Simulation summary

- Na/AlN(0001) metal-semiconductor junction: r2SCAN energy per unit interface area 1.66 J m-2
- YAg on InP(001): r2SCAN energy per unit interface area -1.67 J m-2